First-principles data

| Compound | Case | Functional | Remark | Formation energy of the defect with charge q = +1 [eV] |
|---|---|---|---|---|
| interstitial-type O defect near the boundary of non-crystalline SiO₂ on non-crystalline InGaZnO₄ | 5.7 Å into the amorphous InGaZnO4 from interface 1, bonded to 1 In + 1 O + 1 Zn at charge +2, bonded to 2 Ga + 1 In + 1 Zn at charge -2, Fermi level at the VBM of amorphous InGaZnO4, against O2 molecules | HISS | one site in one model; its depth differs with its charge; not checked against measurements | -0.30 |